crystal  space group  case  functional  result
monoclinic NbS<sub>2</sub>  C2/m, monoclinic  -  r²SCAN+D3(BJ)  density of states within about 0.4 eV of the Fermi level 0.517 states/eV per atom; highest zone-centre vibration of the computed cell 402.6 cm⁻¹
monoclinic Bi<sub>2</sub>Sc<sub>3</sub>Te  C2/m, monoclinic  -  BEEF-vdW  density of states within about 0.4 eV of the Fermi level 0.573 states/eV per atom
IrRh  R-3m  -  BEEF-vdW  density of states within about 0.4 eV of the Fermi level 1.295 states/eV per atom
rhombohedral Pb<sub>5</sub>Pt<sub>6</sub>Sn  R32, rhombohedral  biaxially strained by -2.25% in the (0001) plane, cell otherwise fixed  DFT-PBEsol  density of states within about 0.4 eV of the Fermi level 0.425 states/eV per atom; energy relative to the unstrained cell 18.71 meV/atom; mean in-plane stress, positive in tension -6.606 GPa
Hf4S2Se5Te  P3m1  -  r²SCAN+D3(BJ)  density of states within about 0.4 eV of the Fermi level 0.172 states/eV per atom
orthorhombic Al<sub>9</sub>Nb<sub>2</sub>Ti  Fmmm, orthorhombic  10 GPa  DFT-HSE06  density of states within about 0.4 eV of the Fermi level 0.216 states/eV per atom
tetragonal Al<sub>6</sub>Co<sub>4</sub>MoW  I4/mmm, tetragonal  with the lattice vectors of Ti<sub>6</sub>MoWCo<sub>4</sub>  DFT-r2SCAN  density of states within about 0.4 eV of the Fermi level 0.551 states/eV per atom; spin polarisation near the Fermi level -2.36 %; largest spin moment on one atom 0.815 μB
Ti6CN5  P-3m1  -  DFT (LDA)  density of states within about 0.4 eV of the Fermi level 0.366 states/eV per atom
cubic Pt<sub>3</sub>RuSr<sub>8</sub>  Pm-3m, cubic  -  DFT-PBEsol  density of states within about 0.4 eV of the Fermi level 0.706 states/eV per atom; shear modulus (Hill average) 14.39 GPa; Young's modulus (Hill average) 38.14 GPa; elastic constant C11 83.15 GPa; elastic constant C12 13.10 GPa; elastic constant C44 7.14 GPa
Sr2Ag2PSb  Amm2  -  r²SCAN+D4  density of states within about 0.4 eV of the Fermi level 0.056 states/eV per atom
InGaAl2Sb3As  Cm  -  WC  density of states within about 0.4 eV of the Fermi level 0.453 states/eV per atom
tetragonal CSiTi<sub>2</sub>  P4/mmm, tetragonal  -  DFT-r2SCAN  density of states within about 0.4 eV of the Fermi level 0.211 states/eV per atom; highest zone-centre vibration of the computed cell 540.9 cm⁻¹